First-principles data

According to r²SCAN, Pd4PtCu7 (space group P-3m1) has an ε_2 at 0.5 eV excluding the intraband (Drude) term of 66, an ε_2 at 0.75 eV excluding the intraband (Drude) term of 44, an ε_2 at 1 eV excluding the intraband (Drude) term of 36, an ε_2 at 1.25 eV excluding the intraband (Drude) term of 30, an ε_2 at 1.5 eV excluding the intraband (Drude) term of 23 and an ε_2 at 2 eV excluding the intraband (Drude) term of 15.